- NbRu2Fe in P4/mmm, no. 123: r2SCAN compression modulus 233 GPa
- MnIrCoGe in F-43m: PBEsol compression modulus 235 GPa